compound	symmetry	system	theory	remark	result
trigonal CrMoN2	No. 156	-	PBEsol	-	density of states within about 0.4 eV of the Fermi energy 0.557 states/eV per atom
ZrTi2N3	P-3m1	neutral N vacancy (next to 6 Ti), 24-atom cell	PBE	-	average outward displacement of the defect's nearest neighbors 0.074 Å; largest atomic shift in the host crystal 0.074 Å
trigonal Y3Si2I	No. 164	V_Si^{0} defect, 24-atom cell, from the pure elements	PBEsol	-	formation enthalpy 1.78 eV
(11-20) rhombohedral YAlO3 surface	No. 167	5.3 Å film	LDA	-	valence band maximum below the vacuum level 6.61 eV
FeRu	P4/mmm	-	PBEsol	doubtful	mixing enthalpy (reference states: Ru and Fe, both in space group Fm-3m) 47.38 meV/atom
(100) tetragonal KGaF4 surface	No. 119	11.2 Å film	LAK	-	valence band maximum below the vacuum level 9.09 eV
(001) monoclinic GeSi2 surface	No. 15	12.9 Å film, hydrogen-capped	HSE06@PBE	-	electron affinity (EA) 3.51 eV
(11-20) w-BN surface	No. 186	7.6 Å film	PBE	doubtful: it includes the strain energy of another functional's geometry	specific surface energy 2.21 J m-2